Simulation summary

half-Heusler NbIrGe by HSE06 → formation energy from the elements -0.83 eV/atom
ordered In0.4Al0.6As0.8Sb0.2 (R3m) by PBEsol → formation energy from the elements -0.26 eV/atom
CaSnSeO6 (P312) by SevenNet-0 (machine-learned potential) → formation energy from the elements -1.58 eV/atom
IrPd3Cu4 (P4/mmm) by HSE06 (remark: doubtful: it includes the strain energy of another functional's geometry) → formation energy from the elements -0.03 eV/atom
LiZn2AlO4 (I-42m) by r2SCAN+D3(BJ) → formation energy from the elements -2.30 eV/atom
Zr3Se2Te4 (P-3m1) by r2SCAN+D3(BJ) → formation energy from the elements -1.22 eV/atom
wurtzite SiGe (P63mc) by r2SCAN → formation energy from the elements 0.03 eV/atom
NiSbSe (Pmn21) by PBEsol → formation energy from the elements -0.34 eV/atom
In4Ga3P2As5 (R3m) by LDA (remark: doubtful: it includes the strain energy of another functional's geometry) → formation energy from the elements -0.22 eV/atom
NaRbKSb (F-43m) by r2SCAN → formation energy from the elements -0.38 eV/atom
ZrNiGe2 (P4/nmm) by MACE-MPA-0 (machine-learned potential) → formation energy from the elements -0.59 eV/atom
CaZnGeH (P4/nmm) by BEEF-vdW (remark: doubtful: it relaxed to a cell whose proportions differ from the given one's by over 8%) → formation energy from the elements -0.37 eV/atom
Na4H4TeS3 (Cm) by HSE06 → formation energy from the elements -0.52 eV/atom
CaMg2S3 (Immm) by PBEsol → formation energy from the elements -1.71 eV/atom
Cs2BaSrCl6 (P4/m) by PBEsol+D3 → formation energy from the elements -2.62 eV/atom
Cs2KInBr2Cl2 (P2/m) by r2SCAN → formation energy from the elements -1.82 eV/atom